Formula	Case	Method	Result
HMe-amd adsorbed on Co(0001)	HMe-amd: N,N'-dimethylacetamidine	rev-vdW-DF2	smallest bond length between N of the adsorbate and Co of the surface 2.01 angstrom; smallest bond length between C of the adsorbate and Co of the surface 2.02 angstrom; longest intra-adsorbate C-N bond length 1.48 angstrom; C–C bond length in the adsorbate 1.51 angstrom
SiN(CH3)2 adsorbate on the Co/Si-terminated CoSi(100) facet	-	rev-vdW-DF2	smallest bond length between N of the adsorbate and Co of the surface 2.07 angstrom; smallest bond length between Si of the adsorbate and Co of the surface 2.29 angstrom; shortest silicon-silicon bond from adsorbate to surface 2.58 angstrom; C-N bond length of the adsorbed species 1.48 angstrom; N-Si bond length of the adsorbed species 1.95 angstrom